Simulation summary

SOGGA run on Pb₇S₂Se₂Te₃ (P-1, triclinic), neutral lead-on-selenium antisite defect, 28 atoms per supercell, pure elements as reference (remark: doubtful: it includes the strain energy of another functional's geometry) finished: E_form = 2.5 eV